- CH3O adsorbed on Ru(0001) precovered with 2.9 tmm per nm², 1.02 nm² cell, tmm: trimethylenemethane: rev-vdW-DF2 shortest adsorbate-to-substrate O–Ru bond distance 2.15 Å, C–H bond distance in the adsorbate 1.10 Å, C–O bond distance in the adsorbate 1.42 Å